{"compound": "(110) face of GaP, otherwise bare", "system": "reaction H2(g) + Cl* → H* + HCl(g) (exchange with a surface group; the molecule's H atom bonds to the surface group's Cl atom, and the rest of the molecule stays on the surface) at a surface Ga atom, H adsorbed on a neighboring P atom, simulation cell of 1.25 nm²", "method": "HSE06-D3(BJ)//r2SCAN+rVV10", "remark": "not checked against measurements; includes a rearrangement of the surface; that state lies past the path's highest saddle", "pre-reaction adsorption energy (negative = energetically favorable) [eV]": -0.17}
{"compound": "hydroxylated bixbyite In2O3(111) with 3.4 bridging OH/nm²", "system": "reaction OH* + tBuOH → OtBu* + H2O (surface group's replacement), 1.78 nm² slab cell", "method": "ωB97M-V//r2SCAN+rVV10", "remark": "not checked against measurements", "ΔE_ads before reaction (negative if bound) [eV]": -1.33}
{"compound": "Si(100)-2×1 fully terminated by H–Si–Si–H dimers", "system": "reaction Si-H* + Ge(OEt)4 → Si-Ge(OEt)3* + EtOH (ligand exchange on a hydrogen-ended surface), periodic cell with a 1.18 nm² cross section", "method": "RPBE//r2SCAN+rVV10", "remark": "not checked against measurements", "pre-reaction adsorption energy (negative = energetically favorable) [eV]": 0.46, "reaction energy with reactants and products at infinite separation [eV]": 0.13, "energy of the separated products relative to the separated reactants for the best site identified [eV]": 0.11, "energy of reaction with all products still adsorbed, relative to the isolated reactants [eV]": 0.49, "desorption energy E_des of the gaseous product [eV]": -0.36}
{"compound": "(101)-oriented alpha-cristobalite SiO2 with a silanol number of 4.9 OH/nm2 (all single silanols)", "system": "reaction O-AlH2(NMe3)* + H2O → O-AlH(OH)(NMe3)* + H2 (co-reactant's ligand exchange; following O-H* + AlH3(NMe3) → O-AlH2(NMe3)* + H2; the grafted Al is bonded to one O of the surface), periodic cell with a 1.63 nm² cross section", "method": "rev-vdW-DF2//r2SCAN+rVV10", "remark": "not checked against measurements", "pre-reaction adsorption energy (negative = energetically favorable) [eV]": -0.75, "reaction energy with reactants and products at infinite separation [eV]": -1.49, "energy of reaction with all products still adsorbed, relative to the isolated reactants [eV]": -1.57, "desorption energy E_des of the gaseous product [eV]": 0.08}
{"compound": "Si0.5Ge0.5(100)-(2×1), with one Cl on each dimer atom", "system": "etch step H(g) → H (on the site's own Ge), with the surface's Ge-Si and Ge-Cl parted, and Si-Cl formed (the first reaction of H• near the Ge-Si back bond of (*Si)GeCl3; once the site has reacted with 2 Cl2), at a site where one Ge atom starts bonded to Cl at 2.17, Cl at 2.17, Cl at 2.17, Si at 2.52 Å, 1.22 nm² cell", "method": "rev-vdW-DF2//r2SCAN+rVV10", "remark": "not checked against measurements; includes the strain of a crowded layer; one random arrangement of the alloy", "adsorption energy of the reactant in the initial state, negative when bound [eV]": -0.06}
{"compound": "Ge(100)-(2×1), with one OH and one H on each dimer, and every OH on the same side of the row", "system": "etch step (*Ge)2(*GeH)Ge(OH) + HCl(g) → (*Ge)(*GeH)GeCl(OH) + *GeH (HCl breaking the Ge-Ge back bond), at the Ge that starts bonded to O at 1.80, Ge at 2.44, Ge at 2.45 and Ge at 2.52 Å, whose 2.45 Å bond breaks, 1.28 nm² cell", "method": "r2SCAN+rVV10", "remark": "not checked against measurements; a proton is already shared or passed in the adsorbed state", "energy of adsorption before reaction (negative = favourable) [eV]": -0.79}
{"compound": "clean Si(001)-2×1, with one As atom just under the site", "system": "reaction SiH2Cl2(g) → SiHCl2* + H* (dissociative adsorption) at the two atoms of one dimer (bare Si and bare Si), 2.36 nm² cell", "method": "rev-vdW-DF2//r2SCAN+rVV10", "remark": "not checked against measurements", "ΔE_ads before reaction (negative if bound) [eV]": -0.41}
{"compound": "β-Si3N4(0001) with 6.0 NH2 and 6.0 NH per nm²", "system": "reaction N-Ti(NH2)2(NMe2)* + NH3 → N-Ti(NH2)3* + HNMe2 (co-reactant's ligand exchange; following N-H* + Ti(NMe2)4 → N-Ti(NMe2)3* + HNMe2 and then N-Ti(NMe2)3* + NH3 → N-Ti(NH2)(NMe2)2* + HNMe2 and then N-Ti(NH2)(NMe2)2* + NH3 → N-Ti(NH2)2(NMe2)* + HNMe2; the grafted Ti is bonded to one NH of the surface), 1.50 nm² cell", "method": "HSE06-D3(BJ)//r2SCAN+rVV10", "remark": "not checked against measurements", "pre-reaction adsorption energy (negative = energetically favorable) [eV]": -0.45, "reaction energy with reactants and products at infinite separation [eV]": 0.29, "energy of reaction with all products still adsorbed, relative to the isolated reactants [eV]": 0.21, "desorption energy E_des of the gaseous product [eV]": 0.08}